compound  space group  case  functional  remark  result
m-zirconia  -  C_O defect, charge -1, spin 1/2, on the O site with 4 Zr at a mean 2.21 Å, about C1 symmetry, nucleus: O with 4 Zr at 2.14 to 2.32 Å, 2.69 Å from the atom with the most spin  PBEsol on HSE06 geometries  this charge is never the stable one  a_iso(¹⁷O) -14.9 MHz; ¹⁷O axial hyperfine parameter b with A∥ = a + 2b -6.19 MHz; ¹⁷O nuclear quadrupole coupling e²Qq/h -0.85 MHz; net spin within the atom's Voronoi cell 0.043 electrons
cleavage of Ni(CO)₃* into Ni(CO)₂* and CO* on δ-Ni₂Si(100) terminated by Ni (axis convention b < a < c)  -  -  harmonic transition-state theory on RPBE//rev-vdW-DF2  -  log10 of the forward rate coefficient in s⁻¹ at 200 °C 10.2; log10 of the forward rate coefficient in s⁻¹ at 300 °C 10.7; log10 of the forward rate coefficient in s⁻¹ at 400 °C 11.1; log10 of the backward rate constant in site⁻¹ s⁻¹ at 300 °C and unit coverages 7.4
amorphous InGaZnO4 (cooled at 270 K/ps)  -  Zn atom (bonded to 4 O at 1.91 to 2.14 Å), defect-free, quenched sample 2  r²SCAN  such values missed their lab check; a learned potential made the glass; the sign means little, as η is near 1  C_Q(⁶⁷Zn) 25.8 MHz; asymmetry parameter η of the electric field gradient tensor 0.93
tantalum impurity at the CSL Σ3 (112)[11̄0] symmetric tilt boundary in face-centred cubic copper  -  0.63 nm² per solute atom  r²SCAN  not checked against measurements  free surface segregation energy E_seg (bulk Cu substitutional reference, most stable site on either fracture surface, exothermic negative) -0.14 eV
a-In–Ga–Zn–O with cation ratio In:Ga:Zn = 4:1:1  -  O atom (neighbours In at 2.09 Å (which has 5 O), In at 2.18 Å (5 O), In at 2.27 Å (5 O), In at 2.41 Å (5 O); 2.61 Å from the defect) at an O vacancy (charge 0; the missing O was bonded to 2 In and 1 Ga; nearest metals In at 1.6 Å, In at 1.8 Å, Ga at 2.8 Å, In at 3.2 Å and In at 3.9 Å), 1 eV smearing, energy calibration from the experimental ZnO peak position  r2SCAN with half a core hole  such values missed their lab check; a learned potential made the glass; includes a lasting rearrangement of the glass  O K-edge XANES onset energy at σ = 0.25 Mb 531.28 eV; centre of gravity of the oxygen K-edge X-ray absorption spectrum over 528–548 eV 538.13 eV; position of the 1st of 3 absorption peaks at the O K edge 533.3 eV; O K-edge absorption peak energy (2nd of 3 peaks) 535.4 eV; energy position of peak 3 of 3 in the O K-edge absorption spectrum 545.0 eV
Pbcn HfO₂ (111) slab in vacuum (4 cation layers)  -  indices based on a 4.9 × 5.7 × 5.2 Å unit cell, bare surfaces  r2SCAN+rVV10  not checked against measurements; it may have no barrier to the lower form; only metastable  average bond length d_avg in cation layer 1 from the surface (mean of both sides of the slab) 2.046 Å; average bond length d_avg in cation layer 2 from the surface (mean of both sides of the slab) 2.079 Å
(111)-oriented silicon in which every top surface atom carries one H atom  -  etch step (*Si)GeF3 + HF(g) → *SiH + GeF4(g) (HF breaking the last Ge-Si back bond), periodic slab with a lateral area of 1.15 nm²  HSE06-D3(BJ)//r2SCAN+rVV10 with a ωB97M-V cluster correction  r2SCAN+rVV10 missed its lab check on barriers; a lower path may exist  reaction barrier measured from the adsorbed initial state 2.34 eV; ETS (relative to separated reactants) 2.04 eV; transition-state energy relative to the adsorbed products 1.85 eV
pseudomorphic Ag on clean TiN(100)  -  2 monolayers  r2SCAN+rVV10  -  work function 4.27 eV; shortest distance between the first layer and substrate N atoms 2.39 Å; net atomic charge from Bader analysis, per first-layer atom -0.02 e; magnitude of the topmost atomic layer's Hirshfeld magnetic moment per atom (spin only) 0.00 μ_B; Ed − EF of the surface layer -4.37 eV
WCl₅ adsorbed on the clean MgO(100) surface  -  not dissociated, surface concentration 0.71E14 cm-2  r2SCAN+rVV10  not checked against measurements; a bond of the surface opens  adsorbate binding energy Eb (more negative = stronger binding) -3.06 eV
clean (0001) surface of ruthenium  -  tricarbonyl(2,3-dimethylbutadiene)ruthenium adsorbed on a full inhibitor layer of butylphosphonic acid (bound by BuPO3H2 → PC4H10O3* + ½ H2; 5.7 per nm²), at a gas pressure of 10 Pa, in a 1.57 nm² simulation cell  transition-state theory on optB88-vdW//r2SCAN+rVV10  not checked against measurements; the reference layer relaxed to a lower form; with estimated vibrations  log10 θ_mol,eq (fractional, non-reactive) at 250 °C -7.8
tetragonal polymorph of HfO₂ (P42/nmc) with 3.12% of its cation sites taken by In and 3.12% by Ta  -  fully relaxed Hf₃₀InTaO₆₄ supercell, one special quasi-random structure  r2SCAN+rVV10  -  effective coordination of In atoms 5.9; mean bond length around In 2.171 Å; effective coordination of Hf atoms 6.5; mean bond length around Hf 2.133 Å; effective coordination of Ta atoms 5.4; mean bond length around Ta 1.985 Å
Al₅W  P6₃22  jump of one matrix aluminum atom into an adjacent vacant aluminum site, Al initial site 2b, final site 2d, hop length 2.81 Å, Δr = (0.33, 0.67, 0) in direct coordinates  r2SCAN + a wind-force scattering model  this method missed its lab check; its sign is often wrong in transition metals  electron-wind parameter K = ρZ_wind for I ∥ jump vector, counted negative when the wind drives the atom along the electron flow -37 μΩ cm